First-principles data

a-SiO2 surface at a coverage of 4.1 OH/nm², band of the O-H stretch of hydrogen-bonded OH bonded to Si (the lower in wavenumber of 2 such; one mode per cell) at the reacting site before the step O-H* + SiMe3(OEt) → O-SiMe2(OEt)* + CH4, supercell cross-section 1.5 nm²; rev-vdW-DF2 (remark: one small patch, and a learned potential made the glass); average length of the bonds undergoing the stretching vibration: 0.992 angstrom
amorphous indium zinc oxide (1:3 In:Zn) with one O replaced by F, at an O site with original bond lengths of 1.97, 1.99 and 2.06 Å (Zn–O) and 2.22 Å (In–O); hybrid DFT (HSE06) (remark: a learned potential made the glass; not checked against measurements; one site in one model); Fermi level, counted upwards from the conduction band minimum, at which the ion takes two electrons and parts into a neutral O vacancy and a distant ion (charge +1): 0.99 eV
TiAl3 (I4/mmm), interstitial I, I takes a site of Al and pushes that atom out, under 1 bar of I2, if no compound forms; RPBE on rescaled r2SCAN geometries (remark: not checked against measurements; the lowest interstitial has a host atom off its site, which may take a high barrier to reach; a lower, broken-up form of the interstitial isn't counted); base-10 logarithm of the solid solubility of iodine at 100 °C in atoms per matrix atom: -75.2; base-10 logarithm of the solid solubility of iodine at 400 °C in atoms per matrix atom: -43.8; base-10 logarithm of the solid solubility of iodine at 800 °C in atoms per matrix atom: -29.2
hafnon (HfSiO4), Ni_Hf defect, charge -1, spin 3/2, about Cs symmetry, nucleus: O with 1 Si at 1.62 Å, 1 Ni at 2.13 Å and 1 Hf at 2.21 Å, 2.13 Å from the atom with the most spin; PBEsol on HSE06 geometries; a_iso(¹⁷O): -19.2 MHz; electron–nuclear dipolar coupling constant T for ¹⁷O (A∥ = A_iso + 2T): -4.29 MHz; ¹⁷O quadrupole coupling constant: 3.60 MHz; Voronoi spin population of the atom: 0.071 electrons
Cl-modified Al(110) (8.9 Cl nm⁻² added to the bare surface), recoil ejection of AlCl2 from the surface, centre-of-mass kick of 3.123 eV on AlCl2 along the outward normal, anchored by 2 Al-Cl bonds, Al 1.66 Å under the highest atom, 0.90 nm² cell, 0 K, one trajectory, fragment defined as the kicked atoms plus attached ligands, excluding any that came off; r2SCAN molecular dynamics (remark: may be off, as the trajectory didn't conserve energy well); height of the departing fragment above its starting position at 251.86 fs: 3.51 angstrom; height of the departing fragment above its starting position at 318.06 fs: 4.01 angstrom; height of the departing fragment above its starting position at 582.97 fs: 4.51 angstrom
amorphous InGaZnO4 (cooled at 3 K/ps), O atom (neighbours Ga at 1.84 Å (which has 4 O), Zn at 1.94 Å (3 O), In at 2.19 Å (5 O), In at 2.50 Å (5 O); H at 2.25 Å; 2.25 Å from the defect) at an O vacancy holding one H (charge -1; as H on metal; the missing O was bonded to 2 In and 1 Zn; nearest metals In at 1.8 Å, In at 1.9 Å, Zn at 2.2 Å, Ga at 3.3 Å and Zn at 3.5 Å); LAK ΔSCF on r2SCAN geometries (remark: not checked against measurements; a learned potential made the glass; it may ionize in a larger cell; metals trap two of the electrons, and in HSE06 such forms are almost never as stable as charge +1; without the cell's charged background, about 0.2 eV higher per unit of positive charge); O 1s core-level binding energy shift relative to the O average in the defect-free film: -0.27 eV
GaN with Si3N4 films on its polar faces, N vacancy (charge -1; 5.1 Å into the amorphous Si3N4 from the interface at the Ga face (0001) of GaN; nearest its centre are Si at 1.7 Å, Si at 2.0 Å and N at 2.7 Å) in a stack; PBEsol on HSE06 geometries (remark: atoms' shifts narrowly missed their lab check; one small model of the interface; includes a wider rearrangement of the stack; atoms move off their sites; a lower structure may be missing); defect-induced N 1s core-level binding energy shift (initial-state approximation, single atom at 3.3 Å from the defect centre, lower-valued of 2 groups there): -1.33 eV; defect-induced N 1s core-level binding energy shift (initial-state approximation, single atom at 3.3 Å from the defect centre, higher-valued of 2 groups there): 0.10 eV; initial-state Si 2p binding energy shift due to the defect, for a single atom 3.4 Å from the defect centre: -0.42 eV
the aqueous cleavage of the Si-N bond of Si(OSiH3)(NH2)2-NHSiH3 (a cluster model of silicon oxynitride) by HO2⁻ (keeping its O-O bond), 3 further explicit waters, etchant at 1 mol/L, associative path; r2SCAN-D4/SMD//B3LYP-D4 (remark: this method missed its lab check); reactant-complex free energy at 25 °C, referenced to the free reactants: 6.7 kJ/mol; ΔG_TS1 relative to the sum of the isolated reactants (Si–O bond making, T = 25 °C): 31.6 kJ/mol; G_rel of the 1st intermediate (adduct, T = 25 °C, referenced to separated reactants): 5.5 kJ/mol; ΔG(IM2) relative to isolated reactants (adduct, T = 25 °C): 32.1 kJ/mol; free energy of the third transition state (Si-N bond breaking) with respect to the isolated reactants at 25 °C: 37.4 kJ/mol; G(product complex) − G(separated reactants) at 25 °C: -12.0 kJ/mol